{"compound": "otherwise H-covered Si(110)", "system": "band of the bend of SiH bonded to three Si (4 modes per cell) at the reacting site after the step SiH2Cl* → SiH* + HCl(g) (at two bonded surface atoms (Si-SiH2Cl and Si-H)), 1.3 nm² cell", "method": "DFT (PBEsol)", "remark": "not checked against measurements; the product may have lower forms", "per-cell infrared absorption intensity for light polarized normal to the surface [km/mol]": 0.9}
{"compound": "hydroxylated monoclinic HfO2(-111), with 2.3 terminal OH and 2.3 bridging OH per nm²", "system": "band of the umbrella of CH3 bonded to O (3 modes per cell) at the reacting site after the step O-H* + Hf(OMe)4 → O-Hf(OMe)3* + MeOH, 1.3 nm² cell", "method": "DFT (PBEsol)", "remark": "not checked against measurements; the product may have lower forms", "per-cell infrared absorption intensity for light polarized normal to the surface [km/mol]": 1.9}
{"compound": "amorphous SiO₂ with a surface OH density of 4.1 nm⁻²", "system": "band of the Si-O stretch of O bonded to Hf and Si (mixed with the antisymmetric Hf-O stretch of O bonded to Hf and Si; Si-O stretch of OH bonded to Si; the lower in wavenumber of 2 such; one mode per cell) at the reacting site after the step O-H* + O-HfCl3* → (O)2HfCl2* + HCl (earlier: HfCl4 binds at O-H and loses Cl as HCl), 1.5 nm² cell", "method": "rev-vdW-DF2", "remark": "not checked against measurements; one small patch, and a learned potential made the glass; the product may have lower forms", "per-cell infrared absorption intensity for light polarized normal to the surface [km/mol]": 3.4}
{"compound": "pristine Ge(100) in the p(2×2) asymmetric-dimer structure", "system": "band of the Hf-Cl stretch of Cl bonded to Ge and Hf (one mode per cell) at the reacting site after the step HfCl4 → HfCl3* + Cl*, 1.3 nm² cell", "method": "DFT (PBEsol)", "remark": "not checked against measurements; the product may have lower forms; rough, from few k-points", "integrated IR absorption intensity per cell, summed over both in-plane polarisations [km/mol]": 170}
{"compound": "clean Si0.75Ge0.25(001)-2×1", "system": "band of the antisymmetric Si-H stretch of SiH3 bonded to Si (one mode per cell) at the reacting site after the step SiH4(g) → SiH3* + H* (at the two atoms of one dimer (bare Si and bare Si)), 2.4 nm² cell", "method": "DFT (PBEsol)", "remark": "not checked against measurements; the product may have lower forms", "per-cell infrared absorption intensity for light polarized normal to the surface [km/mol]": 0.8}
{"compound": "hydroxylated α-Al₂O₃(0001) slab bearing 15.3 bridging OH per square nanometer of surface", "system": "band of the Al-O stretch of OH bonded to two Al (mixed with the motion of the slab's own bonds; one mode per cell) at the reacting site after the step O-HfCl3* + H2O → O-HfCl2(OH)* + HCl (earlier: HfCl4 binds at O-H and loses Cl as HCl), 1.4 nm² cell", "method": "rev-vdW-DF2", "remark": "not checked against measurements; the product may have lower forms; less sure, as it couples to atoms that were held", "per-cell infrared absorption intensity for light polarized normal to the surface [km/mol]": 3.9}
{"compound": "β-Si₃N₄(0001) functionalized with NH₂ at 6.0/nm² and NH at 6.0/nm²", "system": "band of the antisymmetric N-H stretch of NH2 bonded to Si (2 modes per cell) at the reacting site after the step N-H* + Hf(NEtMe)4 → N-Hf(NEtMe)3* + HNEtMe, 1.5 nm² cell", "method": "DFT (PBEsol)", "remark": "not checked against measurements; the product may have lower forms; rough, from few k-points", "integrated IR absorption intensity per cell, summed over both in-plane polarisations [km/mol]": 46}
{"compound": "In₂O₃(111) (bixbyite, hydroxylated, 3.4 bridging OH/nm²)", "system": "band of the symmetric Hf-Cl stretch of Cl bonded to Hf (one mode per cell) at the reacting site after the step O-H* + HfCl4 → O-HfCl3* + HCl, 1.8 nm² cell", "method": "r²SCAN+rVV10", "remark": "not checked against measurements; the product may have lower forms; less sure, as it couples to atoms that were held", "per-cell infrared absorption intensity for light polarized normal to the surface [km/mol]": 11}
{"compound": "AlN(0001) with a full mixed monolayer on the first-layer Al atoms (75% OH, 25% H₂O)", "system": "band of the bend of OH bonded to Al (mixed with the Al-O stretch of OH bonded to Al; torsion of OH2 bonded to Al; the lower in wavenumber of 2 such; 7 modes per cell), 1.0 nm² cell", "method": "rev-vdW-DF2", "remark": "not checked against measurements; the slab has an unscreened polarization field", "per-cell infrared absorption intensity for light polarized normal to the surface [km/mol]": 300}
{"compound": "clean Si0.25Ge0.75(001)-2×1", "system": "band of the umbrella of SiH3 bonded to Si (one mode per cell) at the reacting site after the step SiH4(g) → SiH3* + H* (at the two atoms of one dimer (bare Si and bare Si)), 2.5 nm² cell", "method": "rev-vdW-DF2", "remark": "not checked against measurements; the product may have lower forms", "per-cell infrared absorption intensity for light polarized normal to the surface [km/mol]": 110}
{"compound": "GaN(0001) with a full mixed monolayer on the first-layer Ga atoms (75% NH₂, 25% NH₃)", "system": "band of the torsion of NH2 bonded to Ga (mixed with the Ga-N stretch of NH2 bonded to Ga; the 2nd highest in wavenumber of 4 such; 2 modes per cell), 1.0 nm² cell", "method": "DFT (PBEsol)", "remark": "not checked against measurements; the slab has an unscreened polarization field", "per-cell infrared absorption intensity for light polarized normal to the surface [km/mol]": 0.2}
{"compound": "hydrogen-covered (100) face of Si₀.₅Ge₀.₅ (2×1 phase, one H bound to each dimer atom)", "system": "band of the antisymmetric deformation of CH3 bonded to Si (6 modes per cell) at the reacting site after the step Si-H* + SiMe3(NMe2) → Si-SiMe3* + HNMe2, 1.2 nm² cell", "method": "rev-vdW-DF2", "remark": "not checked against measurements; one random arrangement of the alloy; the product may have lower forms", "per-cell infrared absorption intensity for light polarized normal to the surface [km/mol]": 7.1}